Q: What does r2SCAN give for the yttrium-oxygen pair ($\mathrm{Y_{La}}$–$\mathrm{O_{i}}$) in hexagonal La$_2$O$_3$ (most stable geometry for each charge state) (remark: not checked against measurements)?
A: The (0/2-) thermodynamic transition level above the valence band edge is 1.55 eV, the ∂(ε(0/-2) − E$_{VBM}$)/∂P is 31 meV/GPa and the pressure coefficient of the depth of the (0/-2) charge transition level below the conduction band edge is -29 meV/GPa.

Task: estimate the DD-r2SCAN result for tungsten replacing gallium ($\mathrm{W_{Ga}}$) in cubic GaAs (most stable geometry for each charge state) (remark: the spin is unsure).
Answer: (+/0) thermodynamic transition level above the valence band edge 0.96 eV, ∂(ε(+1/0) − E$_{VBM}$)/∂P -13 meV/GPa and pressure coefficient of the depth of the (+1/0) charge transition level below the conduction band edge 127 meV/GPa

Q: What does DD-r2SCAN give for the carbon-chlorine pair ($\mathrm{C_{Si}}$–$\mathrm{Cl_{i}}$) in diamond cubic Si (total spin moment of 1 μB in the 0 charge state and 0 μB in the -1 charge state, with a metastable structure in the -1 charge state) (remark: one charge would lose its carrier to a band)?
A: The (0/-) thermodynamic transition level above the valence band edge is 1.19 eV and the (0/-) thermodynamic transition level below the conduction band edge is -0.04 eV.

Task: estimate the HISS result for the hafnium-oxygen pair ($\mathrm{Hf_{In}}$–$\mathrm{O_{i}}$) in ZnGaInO$_4$ [No. 10] (cation-ordered structure, In site coordinated by 6 O, average distance 2.19 Å, total magnetic moment 1 μB for q = +2 and 0 μB for q = +1) (remark: this method missed its lab check).
Answer: (2+/+) thermodynamic transition level above the valence band edge 0.99 eV and (2+/+) thermodynamic transition level below the conduction band edge 3.05 eV

Task: estimate the r2SCAN with HSE06 band edges result for iridium replacing barium ($\mathrm{Ir_{Ba}}$) in tetragonal TiBaO$_3$ (remark: the perfect host is probably unstable at 0 K; spin-orbit coupling matters here, and is left out; less sure for a partly filled d or f shell; a charge may not be stable; the host's gap is unsure).
Answer: (4+/3+) thermodynamic transition level above the valence band edge 0.91 eV, (4+/3+) thermodynamic transition level below the conduction band edge 2.40 eV, (3+/2+) thermodynamic transition level above the valence band edge 1.21 eV, (3+/2+) thermodynamic transition level below the conduction band edge 2.10 eV, (2+/+) thermodynamic transition level above the valence band edge 1.37 eV and (2+/+) thermodynamic transition level below the conduction band edge 1.94 eV

Task: estimate the r2SCAN+rVV10 result for freestanding 2H-WSe$_2$ (monolayer, 4% biaxial tensile strain) with one adsorbed F atom (remark: such values missed their lab check).
Answer: (0/-) thermodynamic transition level above the valence band edge 0.59 eV, (0/-) thermodynamic transition level below the conduction band edge 0.52 eV and (0/-1) charge transition level relative to the vacuum level -4.81 eV

Task: estimate the r2SCAN with HSE06 band edges + a polaron self-interaction correction result for Ba on Zr's site in HfZrO4 [P-1] (an ordered alloy) (remark: a charge may not be stable; the host's gap may be too narrow; the carriers probably lie mostly on the host's atoms).
Answer: (-/2-) thermodynamic transition level above the valence band edge 1.74 eV and (-/2-) thermodynamic transition level below the conduction band edge 3.64 eV

Q: What does HSE06 give for Mo on Ga's site in β-Ga2O3 [C2/m] (on the Ga site with 4 O neighbours at a mean 1.84 Å, net spin 0 μB at charge +3 and 1 μB at charge +2, in a metastable form at charge +2)?
A: The (3+/2+) thermodynamic transition level above the valence band edge is 1.74 eV and the (3+/2+) thermodynamic transition level below the conduction band edge is 2.47 eV.

Task: estimate the DD-RSH-CAM result for Ca on Zn's site in MgZn3Se4 [P-43m] (an ordered alloy) (remark: a charge may not be stable).
Answer: (2+/0) thermodynamic transition level above the valence band edge 0.06 eV and (2+/0) thermodynamic transition level below the conduction band edge 3.31 eV

Task: estimate the DD-r2SCAN result for the aluminum-copper pair ($\mathrm{Al_{Hf}}$–$\mathrm{Cu_{i}}$) in monoclinic HfO$_2$ (most stable geometry for each charge state) (remark: not checked against measurements).
Answer: (2+/+) thermodynamic transition level above the valence band edge 1.21 eV, ∂(ε(+2/+1) − E$_{VBM}$)/∂P -1 meV/GPa and pressure coefficient of the depth of the (+2/+1) charge transition level below the conduction band edge 8 meV/GPa

Q: What does HSE06 give for palladium replacing boron ($\mathrm{Pd_{B}}$) in zinc-blende BP [No. 216] (remark: less sure for a partly filled d or f shell)?
A: The (+/0) thermodynamic transition level above the valence band edge is 0.73 eV, the (+/0) thermodynamic transition level below the conduction band edge is 1.23 eV, the (0/-) thermodynamic transition level above the valence band edge is 1.41 eV and the (0/-) thermodynamic transition level below the conduction band edge is 0.55 eV.

Task: estimate the DD-r2SCAN result for a boron-vacancy complex ($\mathrm{B_{Ge}}$–$\mathrm{V_{Ge}}$) in diamond-cubic Ge [No. 227] (net magnetization 0 μB (q = -1), 1 μB (q = -2)) (remark: the spin is unsure; the pair isn't bound at some charges; depends on the cell's size).
Answer: (-/2-) thermodynamic transition level above the valence band edge 0.37 eV and (-/2-) thermodynamic transition level below the conduction band edge 0.34 eV